Within DD-RSH-CAM, a F dopant on a S site (F_S) in monoclinic barium disulfide in C2/c, no. 15 is found to have a (+/-) defect level above the top of the valence band of 1.57 eV and a (+/-) defect level below the bottom of the conduction band of 1.90 eV.

Within HSE, a Mg dopant on a Zr site (Mg_Zr) in monoclinic HZO in P21, no. 4 (remark: further charges may be stable) is found to have a (0/2-) defect level above the top of the valence band of 1.38 eV and a (0/2-) defect level below the bottom of the conduction band of 4.36 eV.

An As–C defect pair (As_Si–C_i) in 4H-silicon carbide was studied in r²SCAN, where its (3+/2+) defect level above the top of the valence band equals -0.11 eV, its (2+/+) defect level above the top of the valence band equals 0.51 eV, its (+/0) defect level above the top of the valence band equals 1.46 eV and its (0/-) defect level above the top of the valence band equals 1.80 eV.

A F dopant on a Se site (F_Se) in monoclinic aluminium selenide in Cc, no. 9 (Wyck. 4a, frac. coords. 0.2 0.09 0.63) was studied in r2SCAN with HSE06 band edges, where its (+/0) defect level above the top of the valence band equals 1.81 eV, its (+/0) defect level below the bottom of the conduction band equals 1.08 eV, its (0/-) defect level above the top of the valence band equals 1.93 eV and its (0/-) defect level below the bottom of the conduction band equals 0.96 eV.

Within HSE, an Al dopant on a Mg site (Al_Mg) in trigonal Mg2SeS in P3m1, no. 156 (Wyckoff site 1b, x = 1/3, y = 2/3, z = 0.48) (remark: further charges may be stable) is found to have a (+/0) defect level above the top of the valence band of 3.77 eV and a (+/0) defect level below the bottom of the conduction band of 0.08 eV.

A N dopant on a Se site (N_Se) in orthorhombic Mg2ZnSe2S in Cmc21, no. 36 was studied in DD-RSH-CAM (remark: further charges may be stable), where its (+/0) defect level above the top of the valence band equals 0.37 eV, its (+/0) defect level below the bottom of the conduction band equals 4.02 eV, its (0/-) defect level above the top of the valence band equals 1.26 eV and its (0/-) defect level below the bottom of the conduction band equals 3.13 eV.

A Zn vacancy (V_Zn) in monoclinic zinc metaarsenite in P21/c, no. 14 was studied in r2SCAN+rVV10 with HSE06 band edges, where its (-/2-) defect level above the top of the valence band equals 2.12 eV and its (-/2-) defect level below the bottom of the conduction band equals 2.72 eV.

Within r2SCAN+rVV10 with HSE06 band edges, an In antisite on the Li site (In_Li) in orthorhombic K2LiInAs2 in Cmce, no. 64 (remark: further charges may be stable) is found to have a (2+/+) defect level above the top of the valence band of 1.14 eV, a (2+/+) defect level below the bottom of the conduction band of 0.27 eV, a (+/0) defect level above the top of the valence band of 1.32 eV and a (+/0) defect level below the bottom of the conduction band of 0.10 eV.

Within r2SCAN with HSE06 band edges, N at an interstitial site (N_i) in anatase (titania) is found to have a (5+/3+) defect level above the top of the valence band of 1.29 eV and a (5+/3+) defect level below the bottom of the conduction band of 2.35 eV.

A Sr–H defect pair (Sr_La–H_i) in hexagonal lanthana was studied in r²SCAN (remark: the host may rearrange around Sr_La–H_i(+1)), where its (+/0) defect level above the top of the valence band equals -0.07 eV.

Within HSE, Zr on Mg's site in MgZn7Se8 in F-43m (remark: further charges may be stable) is found to have a (2+/+) defect level above the top of the valence band of 1.39 eV, a (2+/+) defect level below the bottom of the conduction band of 1.10 eV, a (+/0) defect level above the top of the valence band of 2.37 eV and a (+/0) defect level below the bottom of the conduction band of 0.12 eV.

Within HSE, Mg on Hf's site next to Si on Hf's site in HfO2 in Pca21 (remark: some electrons of Mg_Hf–Si_Hf(-4) may be the host's own; Mg_Hf–Si_Hf(-4) may not be converged) is found to have a (3-/4-) defect level above the top of the valence band of 5.50 eV and a (3-/4-) defect level below the bottom of the conduction band of 0.59 eV.

A S vacancy (V_S) in orthorhombic Ge2S3 in Pnma, no. 62 (multiplicity 4, Wyckoff letter c, fractional position 0.27, 0.25, 0.71) was studied in r2SCAN+rVV10 with HSE06 band edges (remark: further charges may be stable), where its (2+/0) defect level above the top of the valence band equals 0.07 eV and its (2+/0) defect level below the bottom of the conduction band equals 0.92 eV.

Be on B's site in Sr7Zr(BO3)6 in R-3 was studied in r2SCAN with HSE06 band edges, where its (+/0) defect level above the top of the valence band equals 0.65 eV, its (+/0) defect level below the bottom of the conduction band equals 5.22 eV, its (0/-) defect level above the top of the valence band equals 1.50 eV and its (0/-) defect level below the bottom of the conduction band equals 4.36 eV.

An O interstitial (O_i) in αII-vanadium oxyphosphate was studied in HSE, where its (2+/0) defect level above the top of the valence band equals 1.23 eV and its (2+/0) defect level below the bottom of the conduction band equals 1.87 eV.

Within HSE, In on Ga's site next to interstitial F in wurtzite GaN in P63mc (remark: In_Ga–F_i(+1) is lower with its parts further apart; In_Ga–F_i can rearrange into a lower defect; the host may rearrange around In_Ga–F_i(+1)) is found to have a (+/-) defect level above the top of the valence band of 0.55 eV and a (+/-) defect level below the bottom of the conduction band of 2.64 eV.

Within HSE, an As dopant on a S site (As_S) in tetragonal AgCu2PS4 in I-42m, no. 121 is found to have a (+/0) defect level above the top of the valence band of 0.31 eV, a (+/0) defect level below the bottom of the conduction band of 2.23 eV, a (0/-) defect level above the top of the valence band of 1.10 eV and a (0/-) defect level below the bottom of the conduction band of 1.43 eV.

Within HSE, N on O's site in wolframite-type MgWO4 in P2/c (site 4g at 0.28 0.39 0.06) (remark: further charges may be stable) is found to have a (3+/+) defect level above the top of the valence band of 1.56 eV, a (3+/+) defect level below the bottom of the conduction band of 3.29 eV, a (+/0) defect level above the top of the valence band of 1.76 eV, a (+/0) defect level below the bottom of the conduction band of 3.09 eV, a (0/-) defect level above the top of the valence band of 2.16 eV and a (0/-) defect level below the bottom of the conduction band of 2.69 eV.

A Cl–H defect pair (Cl_O–H_i) in sapphire (aluminum oxide) was studied in HSE, where its (2+/0) defect level above the top of the valence band equals 5.21 eV and its (2+/0) defect level below the bottom of the conduction band equals 2.90 eV.

Within HSE, a Li dopant on a Be site (Li_Be) in hexagonal SrBe3O4 in P-62c, no. 190 (crystallographic site 4f, x/a = 1/3, y/b = 2/3, z/c = 0.57) (remark: further charges may be stable) is found to have a (+/0) defect level above the top of the valence band of 0.75 eV, a (+/0) defect level below the bottom of the conduction band of 4.97 eV, a (0/-) defect level above the top of the valence band of 0.90 eV and a (0/-) defect level below the bottom of the conduction band of 4.83 eV.

Within r2SCAN with HSE06 band edges, an Al dopant on a Zn site (Al_Zn) in rhombohedral YZnPO in R-3m, no. 166 is found to have a (+/0) defect level above the top of the valence band of 1.81 eV, a (+/0) defect level below the bottom of the conduction band of 0.23 eV, a (0/-) defect level above the top of the valence band of 1.85 eV and a (0/-) defect level below the bottom of the conduction band of 0.19 eV.

Cd on Te's site in MgCdTe2 in Cm was studied in DD-RSH-CAM (remark: further charges may be stable), where its (2+/0) defect level above the top of the valence band equals 1.66 eV, its (2+/0) defect level below the bottom of the conduction band equals 1.27 eV, its (0/-) defect level above the top of the valence band equals 2.50 eV and its (0/-) defect level below the bottom of the conduction band equals 0.43 eV.

Within r2SCAN with HSE06 band edges, F on Se's site in CdAl4As4Se in R3m (remark: further charges may be stable) is found to have a (+/-) defect level above the top of the valence band of 1.08 eV and a (+/-) defect level below the bottom of the conduction band of 1.16 eV.

A P vacancy (V_P) in monoclinic Sr2AlGeP in P21/m, no. 11 was studied in r2SCAN+rVV10 with HSE06 band edges (remark: further charges may be stable), where its (+/0) defect level above the top of the valence band equals 0.67 eV and its (+/0) defect level below the bottom of the conduction band equals 0.02 eV.

Within HSE, a P vacancy (V_P) in CuPt-type InGaP2 (Wyck. 3a, frac. coords. 0 0 0.62) is found to have a (+/0) defect level above the top of the valence band of 0.95 eV, a (+/0) defect level below the bottom of the conduction band of 0.53 eV, a (0/-) defect level above the top of the valence band of 1.07 eV and a (0/-) defect level below the bottom of the conduction band of 0.41 eV.

Within r2SCAN with HSE06 band edges, a Fe dopant on a Na site (Fe_Na) in monoclinic NaPbB5O9 in P21/c, no. 14 (remark: further charges may be stable) is found to have a (2+/+) defect level above the top of the valence band of 1.58 eV, a (2+/+) defect level below the bottom of the conduction band of 4.36 eV, a (+/0) defect level above the top of the valence band of 3.96 eV, a (+/0) defect level below the bottom of the conduction band of 1.99 eV, a (0/2-) defect level above the top of the valence band of 5.14 eV and a (0/2-) defect level below the bottom of the conduction band of 0.81 eV.

Within HSE, a C vacancy (V_C) in triclinic C22H8F8 in P-1, no. 2 (Wyckoff position 2i (0.37, 0.57, 0.68)) is found to have a (0/-) defect level above the top of the valence band of 3.17 eV and a (0/-) defect level below the bottom of the conduction band of 0.26 eV.

An O vacancy (V_O) in xenotime-type scandium arsenate was studied in HSE (remark: further charges may be stable), where its (2+/0) defect level above the top of the valence band equals 2.33 eV and its (2+/0) defect level below the bottom of the conduction band equals 3.67 eV.

A Be dopant on a B site (Be_B) in monoclinic CaB5O8(OH)·H2O in P21/c, no. 14 (4e (0.09, 0.15, 0.55)) was studied in HSE, where its (0/-) defect level above the top of the valence band equals 1.23 eV and its (0/-) defect level below the bottom of the conduction band equals 6.10 eV.

Zr on Cu's site in NaCuZrS3 in Cmcm was studied in HSE (remark: further charges may be stable), where its (3+/2+) defect level above the top of the valence band equals 1.00 eV, its (3+/2+) defect level below the bottom of the conduction band equals 0.41 eV, its (2+/+) defect level above the top of the valence band equals 1.18 eV and its (2+/+) defect level below the bottom of the conduction band equals 0.23 eV.

An Al dopant on a Ge site (Al_Ge) in chalcopyrite ZGP was studied in HSE, where its (0/-) defect level above the top of the valence band equals 0.03 eV and its (0/-) defect level below the bottom of the conduction band equals 1.86 eV.

A S vacancy (V_S) in tetragonal Mg2HgZnS4 in I-42m, no. 121 was studied in HSE (remark: further charges may be stable), where its (2+/0) defect level above the top of the valence band equals 1.43 eV and its (2+/0) defect level below the bottom of the conduction band equals 1.36 eV.